Fm-3m Au(110) on P21212 As2SO6(001) by r2SCAN+rVV10 -> shortest distance across 2.44 Å, interface dipole 0.618 eV
monoclinic MoO2 (010) grown on InSb (100) by r2SCAN+rVV10 -> shortest distance across 2.13 Å, interface dipole 1.72 eV